DFT results

Within r2SCAN+SOC, Cs2SnAs2 in #72 is found to have a SOC-induced valence-band spin splitting of 0.00 meV, a valence-band spin-splitting constant of 0.00 eV Å, a spin splitting of the conduction band of 0.00 meV and a SOC-induced spin-splitting parameter α (conduction band) of 0.00 eV Å. Within r2SCAN+SOC, AgInGa2Cl8 in P-3 is found to have a SOC-induced valence-band spin splitting of 0.00 meV, a valence-band spin-splitting constant of 0.00 eV Å, a spin splitting of the conduction band of 0.00 meV and a SOC-induced spin-splitting parameter α (conduction band) of 0.00 eV Å. Rb2TiMoN4 in #82 was studied in r2SCAN+SOC, where its SOC-induced valence-band spin splitting equals 0.00 meV and its spin splitting of the conduction band equals 0.00 meV. RbAuPo in #51 was studied in r2SCAN+SOC, where its SOC-induced valence-band spin splitting equals 0.00 meV, its valence-band spin-splitting constant equals 0.00 eV Å, its spin splitting of the conduction band equals 0.00 meV and its SOC-induced spin-splitting parameter α (conduction band) equals 0.00 eV Å. TlPaSe3 in R-3 was studied in r2SCAN+SOC, where its SOC-induced valence-band spin splitting equals 0.00 meV, its valence-band spin-splitting constant equals 0.00 eV Å, its spin splitting of the conduction band equals 0.00 meV and its SOC-induced spin-splitting parameter α (conduction band) equals 0.00 eV Å. Within r2SCAN+SOC, ordered Ag3AuSe1.5S0.5 in #5 is found to have a SOC-induced valence-band spin splitting of 20 meV, a valence-band spin-splitting constant of 0.30 eV Å, a spin splitting of the conduction band of 0.00 meV and a SOC-induced spin-splitting parameter α (conduction band) of 0.10 eV Å. Within r2SCAN+SOC, La2SnO5 in #55 is found to have a SOC-induced valence-band spin splitting of 0.00 meV, a valence-band spin-splitting constant of 0.00 eV Å, a spin splitting of the conduction band of 0.00 meV and a SOC-induced spin-splitting parameter α (conduction band) of 0.00 eV Å. Within r2SCAN+SOC, (NH4)2S5 in #14 is found to have a SOC-induced valence-band spin splitting of 0.00 meV, a valence-band spin-splitting constant of 0.00 eV Å, a spin splitting of the conduction band of 0.00 meV and a SOC-induced spin-splitting parameter α (conduction band) of 0.00 eV Å. Within r2SCAN+SOC, P2TeO7 in #2 is found to have a SOC-induced valence-band spin splitting of 0.00 meV, a valence-band spin-splitting constant of 0.00 eV Å, a spin splitting of the conduction band of 0.00 meV and a SOC-induced spin-splitting parameter α (conduction band) of 0.00 eV Å. Within r2SCAN+SOC, Tl3YAs2O6 in #164 is found to have a SOC-induced valence-band spin splitting of 0.00 meV, a valence-band spin-splitting constant of 0.00 eV Å, a spin splitting of the conduction band of 0.00 meV and a SOC-induced spin-splitting parameter α (conduction band) of 0.00 eV Å. Rb2SnBr6 in #87 was studied in r2SCAN+SOC, where its SOC-induced valence-band spin splitting equals 0.00 meV, its valence-band spin-splitting constant equals 0.00 eV Å, its spin splitting of the conduction band equals 0.00 meV and its SOC-induced spin-splitting parameter α (conduction band) equals 0.00 eV Å. Tl2Cu2ThSe4 in #12 was studied in r2SCAN+SOC, where its SOC-induced valence-band spin splitting equals 0.00 meV, its valence-band spin-splitting constant equals 0.00 eV Å, its spin splitting of the conduction band equals 0.00 meV and its SOC-induced spin-splitting parameter α (conduction band) equals 0.00 eV Å. Within r2SCAN+SOC, La4PtO7 in C2/m is found to have a SOC-induced valence-band spin splitting of 0.00 meV, a valence-band spin-splitting constant of 0.00 eV Å, a spin splitting of the conduction band of 0.00 meV and a SOC-induced spin-splitting parameter α (conduction band) of 0.00 eV Å. NaLiZn2F6 in C2/c was studied in r2SCAN+SOC, where its SOC-induced valence-band spin splitting equals 0.00 meV, its valence-band spin-splitting constant equals 0.00 eV Å, its spin splitting of the conduction band equals 0.00 meV and its SOC-induced spin-splitting parameter α (conduction band) equals 0.00 eV Å. SbH4PO4F6 in #15 was studied in r2SCAN+SOC, where its SOC-induced valence-band spin splitting equals 0.00 meV, its valence-band spin-splitting constant equals 0.00 eV Å, its spin splitting of the conduction band equals 0.00 meV and its SOC-induced spin-splitting parameter α (conduction band) equals 0.00 eV Å. Within r2SCAN+SOC, CsZnPO4 in #33 is found to have a SOC-induced valence-band spin splitting of 0.00 meV and a spin splitting of the conduction band of 0.00 meV.